Calculated properties

Compound  Symmetry  Functional  Calculated Eg [eV]
tetragonal HfPb2Se4  I4/mmm  HSEsol  0.80